Calculated properties

We ran DSH on a substitutional Hg impurity at the Na site in juangodoyite Na2CuC2O6 (1 of 8 replaced) and found that its calculated gap between filled and empty levels is 2.648 eV, its net spin moment of the cell is 3 μB and its largest spin moment on one atom is 0.879 μB.
We ran HSE06 on Ti substituting for Sc in Sc2C3N6 (R-3c) (1 in 8) and found that its calculated gap between filled and empty levels is 2.634 eV, its net spin moment of the cell is 1 μB and its largest spin moment on one atom is 0.893 μB.
When monoclinic Cd2Al7GeAs8S2 (Pm) (dopants close together) is calculated with HSE06, the calculated gap between filled and empty levels is 0.000 eV.
We ran HSE06 on a substitutional vanadium impurity at the Ti site in cation-ordered orthorhombic zinc titanium nitride (1 of 8 replaced) and found that its calculated gap between filled and empty levels is 2.018 eV, its net spin moment of the cell is 1 μB and its largest spin moment on one atom is 0.806 μB.
We ran HSE03 on trigonal BaOsTeO6 (P312) and found that its calculated gap between filled and empty levels is 1.158 eV and its largest spin moment on one atom is 1.576 μB.
We ran HSE06 on Se substituting for Sb (site 6 of 7) in InGa3Al3Sb7 (R3m) (1 in 28) and found that its calculated gap between filled and empty levels is 0.000 eV.
We ran HSE06 on Y2VO5 (C2/c) and found that its calculated gap between filled and empty levels is 2.800 eV and its largest spin moment on one atom is 0.922 μB.
When Sn substituting for B (site 1 of 2) in Ga3B4P7 (I-4m2) (25% Sn) is calculated with LDA, the calculated gap between filled and empty levels is 0.000 eV and the calculated widest gap near the Fermi level is 0.209 eV.
We ran HSE06 on a substitutional Sb impurity at the Ti site in Ruddlesden–Popper Sr3Ti2O7 (I4/mmm) (1 of 8 replaced) and found that its calculated gap between filled and empty levels is 0.000 eV.
When a neutral Ge vacancy (site 2 of 2) in orthorhombic Si3CGe2 (C222_1) (24-atom host supercell) is calculated with r2SCAN, the calculated gap between filled and empty levels is 0.000 eV.
When a neutral Ga vacancy in tetragonal ordered In0.25Ga0.25Al0.5N (I-42m) (32-atom host supercell) is calculated with DD-RSH-CAM, the calculated gap between filled and empty levels is 1.170 eV, the net spin moment of the cell is 3 μB and the largest spin moment on one atom is 0.534 μB.
When a substitutional S impurity at the O site (2-fold site) in orthorhombic MgVO3 (Cmcm) (1 of 24 replaced) is calculated with PBEsol, the calculated gap between filled and empty levels is 0.515 eV.
When a substitutional K impurity at the Sr site in cubic strontium boride (Pm-3m) (1 of 8 replaced) is calculated with AM05, the calculated gap between filled and empty levels is 0.000 eV.
We ran HSE06 on a substitutional N impurity at the Se site in monoclinic ordered SnSe0.25Te0.75 (P2/c) (1 of 4 replaced) and found that its calculated gap between filled and empty levels is 0.000 eV.
When NiSb7Te6 (C2/m) (close pair) is calculated with PBEsol, the calculated gap between filled and empty levels is 0.000 eV.
We ran BEEF-vdW on orthorhombic dicalcium plumbide (Pnma) and found that its calculated gap between filled and empty levels is 0.000 eV.
When a substitutional Si impurity at the As site in trigonal ordered AlP0.75As0.25 (P3m1) (1 of 4 replaced) is calculated with HSE06, the calculated gap between filled and empty levels is 0.000 eV.
When a neutral B vacancy (site 1 of 2) in monoclinic Ca4PrB3O10 (Cm) (36-atom host supercell) is calculated with HISS, the calculated gap between filled and empty levels is 2.153 eV, the net spin moment of the cell is 3 μB and the largest spin moment on one atom is 1.861 μB.
When a substitutional Si impurity at the N site (site 1 of 3) in trigonal InGa5N3As3 (P3m1) (1 of 12 replaced) is calculated with r²SCAN+rVV10 (remark: doubtful: the moment doesn't fit the electron count, so bands are partly filled on this k-mesh), the calculated gap between filled and empty levels is 0.000 eV.
We ran M11 on a substitutional Mn impurity at the Cr site in tetragonal chromium(III) nitride (I4/mmm) (1 of 16 replaced) (remark: doubtful: the k-mesh, or the interpolation on it, may be too coarse) and found that its calculated gap between filled and empty levels is 0.000 eV.
When a neutral Si vacancy (site 1 of 2) in monoclinic ordered Ge0.875Si0.125 (Pm) (32-atom host supercell) is calculated with PBEsol, the calculated gap between filled and empty levels is 0.000 eV.
When a neutral Ga antisite on the P site (site 3 of 6) in monoclinic ordered In0.5Ga0.5P0.75As0.25 (Pm) (32-atom host supercell) is calculated with r2SCAN, the calculated gap between filled and empty levels is 0.000 eV.
We ran PBEsol+D3(BJ) on trigonal Bi3Te2S (P-3m1) and found that its calculated gap between filled and empty levels is 0.000 eV.
We ran GW (G₀W₀@r²SCAN) on a neutral Se vacancy (site 2 of 5) in trigonal Cd3Zn3SSe5 (P3m1) (36-atom host supercell) and found that its calculated gap between filled and empty levels is 1.726 eV.